First-principles data

compound  space group  case  method  result
BaSrRu2O6  P4/mmm  -1% uniaxial strain along [110]  DFT (PBE)  lattice parameter a 3.994 Å; length of lattice vector c 8.021 Å; D<sub>calc</sub> 6.788 g/cm³; avg. NN distance r<sub>NN</sub> 2.154 Å; smallest first-neighbour distance of oxygen 1.981 Å; longest O bond length in the first coordination shell 2.029 Å
GePb3C3Sn  Pmm2  -2.25% uniaxial strain along [100]  DFT (r2SCAN)  lattice parameter a 3.703 Å; b lattice parameter 7.959 Å; length of lattice vector c 5.568 Å; D<sub>calc</sub> 8.591 g/cm³; avg. NN distance r<sub>NN</sub> 2.324 Å; smallest first-neighbour distance of tin 2.221 Å
S<sub>4</sub>SnZr  -  isolated sheet  DFT (LDA)  lattice parameter a 3.604 Å; b lattice parameter 6.336 Å; avg. NN distance r<sub>NN</sub> 2.532 Å; out-of-plane distance between the outermost atoms 2.922 Å
Cu<sub>2</sub>GePbS<sub>4</sub>  #82  -  DFT (r2SCAN)  lattice parameter a 5.534 Å; length of lattice vector c 11.36 Å; D<sub>calc</sub> 5.108 g/cm³; avg. NN distance r<sub>NN</sub> 2.352 Å; smallest first-neighbour distance of copper 2.324 Å; longest Cu bond length in the first coordination shell 2.372 Å
InAlPAs  R3m  -1.5% biaxial strain in the (0001) plane  DFT (PBEsol)  lattice parameter a 4.014 Å; length of lattice vector c 20.28 Å; D<sub>calc</sub> 4.362 g/cm³; avg. NN distance r<sub>NN</sub> 2.457 Å; smallest first-neighbour distance of arsenic 2.442 Å; longest As bond length in the first coordination shell 2.552 Å
CFe<sub>4</sub>SnTi<sub>2</sub>  #123  at 4 GPa  DFT (PBEsol)  lattice parameter a 3.956 Å; length of lattice vector c 5.753 Å; D<sub>calc</sub> 8.298 g/cm³; avg. NN distance r<sub>NN</sub> 2.405 Å; smallest first-neighbour distance of tin 2.534 Å; longest Sn bond length in the first coordination shell 2.877 Å
Hf<sub>3</sub>N<sub>5</sub>V<sub>2</sub>  #166  +3% biaxial strain in the (0001) plane  DFT (PBEsol)  lattice parameter a 3.192 Å; length of lattice vector c 35.94 Å; D<sub>calc</sub> 11.11 g/cm³; avg. NN distance r<sub>NN</sub> 2.178 Å; smallest first-neighbour distance of nitrogen 2.138 Å; longest N bond length in the first coordination shell 2.282 Å
BaHfO<sub>6</sub>SrZr  #10  at 2 GPa  DFT (r2SCAN)  lattice parameter a 5.832 Å; b lattice parameter 4.164 Å; length of lattice vector c 5.835 Å; D<sub>calc</sub> 6.921 g/cm³; avg. NN distance r<sub>NN</sub> 2.209 Å; smallest first-neighbour distance of oxygen 2.064 Å